wurtzite Al₀.₇₅Sc₀.₂₅N:Be (18.8% of cation sites) with compensating N vacancies (6.25% of N sites), cell and ions relaxed to zero stress, single Al₂₇Sc₁₂Be₉N₄₅ SQS cell
functional: HSE06
κ_⊥ (static, perpendicular to c, fixed strain): 9.10
ε_∥(0) for E ∥ c at fixed strain: 13.97